Nb_Al in CoAl(110) (top surface layer, Al/Co-terminated)
functional: rev-vdW-DF2
height of Nb relative to the top atomic plane of the clean surface: 0.03 Å
off-site relaxation distance of niobium: 0.03 Å
Nb–Co nearest-neighbour distance: 2.46 Å
Nb–Al nearest-neighbour distance: 2.88 Å
Nb Bader charge: 0.84 e
max. host atom displacement: 0.09 Å